Computed values

AlBrCl₂* → AlCl₂* + Br* on the Al-terminated D0₂₃ ZrAl₃(110) surface
functional: rev-vdW-DF2
Al-Br distance in the transition state (breaking bond): 2.92 Å
magnitude of the transition state's imaginary frequency (rigid slab): 48 cm-1
net Bader charge on the adsorbate in the transition state: -1.37 e
zero-point correction to the forward barrier: -0.01 eV